Simulation summary

Q: What does HSE06 on r²SCAN geometries give for an In atom (bonded to 6 O at 2.08 to 2.36 Å) in amorphous InGaZnO4 of low density (5.53 g/cm³) (defect-free, quenched sample 8) (remark: such values missed their lab check, which had only other elements; a learned potential made the glass)?
A: The quadrupole coupling constant C_Q of ¹¹⁵In is -163 MHz.